First-principles data

DFT-HSE06 gives vanadium cobalt silicide (VCoSi) in P63mc, #186 a formation energy of -0.4 eV atom⁻¹.